crystal	space group	system	method	remark	result
GaN	-	carbon dopant on a nitrogen site, growth conditions chosen to minimise the dopant's formation energy, chemical potentials of 0 eV (C) and -1.3 eV (N) referenced to the elements	r2SCAN with HSE06 band edges	not checked against measurements	defect formation energy at the valence band maximum (q = 0) 2.57 eV; defect formation energy at the valence band maximum (q = -1) 3.55 eV; midgap formation energy 1.95 eV
tungstenite (WS₂)	P6₃/mmc	iridium dopant on a tungsten site, growth conditions chosen to minimise the dopant's formation energy, chemical potentials of -0.39 eV (Ir) and -1.54 eV (W) referenced to the elements	r2SCAN+rVV10 with HSE06 band edges	the defect may not keep this charge in a larger cell; not checked against measurements	defect formation energy at the valence band maximum (q = +3) 3.56 eV; defect formation energy at the valence band maximum (q = +2) 3.11 eV